Computed values

When Si-terminated CoSi₂(111)/Ta-terminated TaN(0001) (WC type) coincidence interface with Mo on the Co site (one impurity atom per 0.86 nm², near-coincidence match of 7:12 surface cells, in-plane rotation 10.9°, misfit accommodated by straining TaN -2.2% and -2.2%) is calculated with r2SCAN meta-GGA (remark: this method missed its lab check; an idealized interface, with no sites tried inside the TaN; the conductor would break within itself first), the effect of solute on work of separation, per solute atom, Rice-Wang (positive = cohesion-enhancing, negative = embrittling), CoSi₂-side fracture surface carrying the solute is 0.73 eV and the segregation-induced change in W_sep per unit area (solute staying on the CoSi₂ fracture surface) is 0.14 J/m^2.
We ran DFT (PBEsol) on carbon at the coincidence-lattice interface of molybdenum (110) with the (0001) face of β-phase Si₃N₄ (one impurity atom per 1.05 nm², near-coincidence match of 15:2 surface cells, in-plane rotation 19.5°, misfit accommodated by straining Si₃N₄ 3.6% and 1.5%) (remark: the same calculation in r2SCAN missed its lab check; an idealized interface, with no sites tried inside the Si3N4; a lower structure may exist; the fracture surfaces are metastable; the parted face has a broken bond, near which the guest sits; includes a transfer of charge that parted faces wouldn't have) and found that its effect of solute on work of separation, per solute atom, Rice-Wang (positive = cohesion-enhancing, negative = embrittling), Si₃N₄-side fracture surface carrying the solute is 0.71 eV.